{"compound": "monoclinic CoVO₄", "space_group": "Cc, #9", "method": "r2SCAN+U", "bulk modulus [GPa]": 190}
{"compound": "tetragonal Cd₂SnGeN₄", "space_group": "I-42m, #121", "method": "r2SCAN meta-GGA", "bulk modulus [GPa]": 148}